According to r2SCAN+rVV10, CrCo₃Te₄Br₄ (space group #1) (remark: doubtful: it includes the strain energy of another functional's geometry) has a mixing enthalpy with respect to C2/m CoTeBr and C2/m CrTeBr of 17.17 meV atom⁻¹.